Computed values

[DFT (r2SCAN)] Pr2C2H (P21/m), spin-orbit: if heavy: r2SCAN electron-phonon resistivity at 300 K in the lowest-resistivity direction, including any SOC correction = 20.84 μΩ-cm, r2SCAN electrical resistivity anisotropy ratio (max/min, including any SOC correction) = 5.90, ρ_ph(77 K) from Ziman's resistivity formula = 5.21 μΩ-cm, relative increase in electron-phonon resistivity with temperature at 300 K in r²SCAN (spin-orbit correction included, if any) = 0.419 % per K, electron Drude lifetime τ_D at T = 300 K from r2SCAN, with spin–orbit correction if any = 7.7 fs, r2SCAN plasma energy including any spin-orbit correction = 4.00 eV
[DFT (r2SCAN)] Nb2C (Pnma): r2SCAN electron-phonon resistivity at 300 K in the lowest-resistivity direction, including any SOC correction = 29.63 μΩ-cm
[DFT (r2SCAN)] Ga1 Ge3 La2 Pd4 (P-4m2): r2SCAN electron-phonon resistivity at 300 K in the lowest-resistivity direction, including any SOC correction = 43.00 μΩ-cm
[DFT (r2SCAN)] Al2 Ba1 Zn3 (Cmcm): r2SCAN electron-phonon resistivity at 300 K in the lowest-resistivity direction, including any SOC correction = 27.77 μΩ-cm
[DFT (r2SCAN)] Ga4 La1 Mg2 (Immm): r2SCAN electron-phonon resistivity at 300 K in the lowest-resistivity direction, including any SOC correction = 24.19 μΩ-cm
[DFT (r2SCAN)] Ca1 Ga1 N1 (P4/nmm): r2SCAN electron-phonon resistivity at 300 K in the lowest-resistivity direction, including any SOC correction = 9.93 μΩ-cm
[DFT (r2SCAN)] Ba2CuGeSi2 (Pmm2), spin-orbit: if heavy: r2SCAN electron-phonon resistivity at 300 K in the lowest-resistivity direction, including any SOC correction = 51.65 μΩ-cm, r2SCAN electrical resistivity anisotropy ratio (max/min, including any SOC correction) = 2.77, electrical resistivity due to phonon scattering at 77 K in the Ziman approximation, using r2SCAN with any correction for spin-orbit interaction = 14.48 μΩ-cm, relative increase in electron-phonon resistivity with temperature at 300 K in r²SCAN (spin-orbit correction included, if any) = 0.358 % per K, electron Drude lifetime τ_D at T = 300 K from r2SCAN, with spin–orbit correction if any = 8.5 fs, r2SCAN plasma energy including any spin-orbit correction = 2.64 eV
[DFT (r2SCAN)] Al1 Ni2 Si3 (P-4m2), spin-orbit: if heavy: r2SCAN electron-phonon resistivity at 300 K in the lowest-resistivity direction, including any SOC correction = 5.43 μΩ-cm, r2SCAN electrical resistivity anisotropy ratio (max/min, including any SOC correction) = 1.02, electrical resistivity due to phonon scattering at 77 K in the Ziman approximation, using r2SCAN with any correction for spin-orbit interaction = 0.44 μΩ-cm, relative increase in electron-phonon resistivity with temperature at 300 K in r²SCAN (spin-orbit correction included, if any) = 0.424 % per K, electron Drude lifetime τ_D at T = 300 K from r2SCAN, with spin–orbit correction if any = 23.8 fs, r2SCAN plasma energy including any spin-orbit correction = 6.13 eV